{"formula": "CuAu-type PtNi", "xc": "HSEsol", "remark": "without LO-TO splitting", "highest optical phonon frequency at Γ [cm-1]": 237}
{"formula": "NiCoZr₂", "sg": "P2₁/m, no. 11", "xc": "DFT (r2SCAN)", "remark": "without LO-TO splitting", "highest optical phonon frequency at Γ [cm-1]": 220}
{"formula": "PdY", "sg": "Cmcm, no. 63", "xc": "DFT-PBEsol", "remark": "without LO-TO splitting", "highest optical phonon frequency at Γ [cm-1]": 172}
{"formula": "GaBr₂I", "sg": "P1̄, no. 2", "case": "pressure: 6 GPa", "xc": "r2SCAN+D3(BJ)", "remark": "without LO-TO splitting", "highest optical phonon frequency at Γ [cm-1]": 329}
{"formula": "Cs₆OSe₂", "sg": "P3̄m1, no. 164", "xc": "r2SCAN+D3(BJ)", "remark": "without LO-TO splitting", "highest optical phonon frequency at Γ [cm-1]": 240}
{"formula": "MgNiZn", "sg": "Imma", "xc": "PET-OMat-S (machine-learned potential)", "remark": "without LO-TO splitting", "highest optical phonon frequency at Γ [cm-1]": 314}
{"formula": "W3VCN", "sg": "Imm2", "case": "+3% biaxial strain in the (010) plane, other dimensions held", "xc": "DFT (r2SCAN)", "remark": "without LO-TO splitting", "highest optical phonon frequency at Γ [cm-1]": 668}
{"formula": "Ra2YMoO6", "sg": "Fm-3m", "xc": "DFT-PBEsol", "remark": "without LO-TO splitting", "highest optical phonon frequency at Γ [cm-1]": 750}
{"formula": "Ti2VSi2", "sg": "P4/mbm", "case": "+1% uniaxial strain along [110], other dimensions held", "xc": "DFT-PBEsol", "remark": "without LO-TO splitting", "highest optical phonon frequency at Γ [cm-1]": 481}
{"formula": "WNbSi", "sg": "Pnma, no. 62", "xc": "DFT (r2SCAN)", "remark": "without LO-TO splitting", "highest optical phonon frequency at Γ [cm-1]": 454}
{"formula": "Rh₄NbSc", "sg": "F4̄3m, no. 216", "xc": "DFT-PBEsol", "remark": "without LO-TO splitting", "highest optical phonon frequency at Γ [cm-1]": 337}
{"formula": "PtTaZr", "sg": "P4/nmm, no. 129", "xc": "DFT (r2SCAN)", "remark": "without LO-TO splitting", "highest optical phonon frequency at Γ [cm-1]": 192}
{"formula": "InCsBr₂", "sg": "R3̄m, no. 166", "case": "biaxial ε_∥ = +2.25%, (0001) plane", "xc": "DFT (r2SCAN)", "remark": "without LO-TO splitting", "highest optical phonon frequency at Γ [cm-1]": 83}
{"formula": "VLiS₃", "sg": "Cm, no. 8", "xc": "PET-MAD-S 1.6 (machine-learned potential)", "remark": "without LO-TO splitting", "highest optical phonon frequency at Γ [cm-1]": 550}
{"formula": "AgSeO₃", "sg": "P2₁/m, no. 11", "xc": "hybrid DFT (HSE06)", "remark": "without LO-TO splitting", "highest optical phonon frequency at Γ [cm-1]": 867}
{"formula": "Ga₅P₄Sb", "sg": "Cm, no. 8", "xc": "MACE-MPA-0 (machine-learned potential)", "remark": "without LO-TO splitting", "highest optical phonon frequency at Γ [cm-1]": 353}
{"formula": "barium hexafluoroplumbate", "sg": "R3̄m, no. 166", "case": "in the unit cell of BaSnF₆", "xc": "DFT-PBEsol", "remark": "without LO-TO splitting", "highest optical phonon frequency at Γ [cm-1]": 533}
{"formula": "In₂KCsO₂", "sg": "Cm, no. 8", "case": "[001]–[010] shear strain: +1.2%", "xc": "DFT (r2SCAN)", "remark": "without LO-TO splitting", "highest optical phonon frequency at Γ [cm-1]": 399}
{"formula": "Cu2Ag2Zn", "sg": "I4/mmm", "case": "on the lattice of Pd2Ag2Zn", "xc": "PET-OMat-S (machine-learned potential)", "remark": "without LO-TO splitting", "highest optical phonon frequency at Γ [cm-1]": 166}
{"formula": "AlMnF₅", "sg": "Immm, no. 71", "xc": "DFT (r2SCAN)", "remark": "without LO-TO splitting", "highest optical phonon frequency at Γ [cm-1]": 677}
{"formula": "Cs3RbAu2P2", "sg": "Pm", "xc": "DFT-PBEsol", "remark": "without LO-TO splitting", "highest optical phonon frequency at Γ [cm-1]": 303}
{"formula": "B₄N₂PAs", "sg": "P3m1, no. 156", "case": "pressure: 6 GPa", "xc": "DFT (r2SCAN)", "remark": "without LO-TO splitting", "highest optical phonon frequency at Γ [cm-1]": 1016}
{"formula": "Y₄GaN₅", "sg": "Imm2, no. 44", "xc": "DFT (r2SCAN)", "remark": "without LO-TO splitting", "highest optical phonon frequency at Γ [cm-1]": 602}
{"formula": "AuNb", "sg": "Cmme, no. 67", "xc": "PET-OMAD-S (machine-learned potential)", "remark": "without LO-TO splitting", "highest optical phonon frequency at Γ [cm-1]": 227}
{"formula": "AuAgRb₂Te₂", "sg": "P6̄m2, no. 187", "case": "in the unit cell of K₂AgAuTe₂", "xc": "DFT-PBEsol", "remark": "without LO-TO splitting", "highest optical phonon frequency at Γ [cm-1]": 157}
{"formula": "VW", "sg": "Pm3̄m, no. 221", "xc": "DFT (r2SCAN)", "remark": "without LO-TO splitting", "highest optical phonon frequency at Γ [cm-1]": 285}
{"formula": "Zn5S2Se3", "sg": "Imm2", "case": "+2.4% uniaxial strain along [010], other dimensions held", "xc": "DFT-PBEsol", "remark": "without LO-TO splitting", "highest optical phonon frequency at Γ [cm-1]": 311}
{"formula": "Ti₃Te₅Se", "sg": "R3, no. 146", "xc": "optB88-vdW", "remark": "without LO-TO splitting", "highest optical phonon frequency at Γ [cm-1]": 259}
{"formula": "1T-tantalum ditelluride", "sg": "P3̄m1, no. 164", "xc": "rVV10", "remark": "without LO-TO splitting", "highest optical phonon frequency at Γ [cm-1]": 204}
{"formula": "NiK₄Sb₂S₈", "sg": "P1̄, no. 2", "xc": "hybrid DFT (HSE06)", "remark": "without LO-TO splitting", "highest optical phonon frequency at Γ [cm-1]": 421}
{"formula": "LuKSe₂", "sg": "P3̄m1, no. 164", "xc": "r2SCAN+D3(BJ)", "remark": "without LO-TO splitting", "highest optical phonon frequency at Γ [cm-1]": 187}
{"formula": "Bi₂AgLa", "sg": "P4/nmm, no. 129", "xc": "DFT-PBEsol", "remark": "without LO-TO splitting", "highest optical phonon frequency at Γ [cm-1]": 129}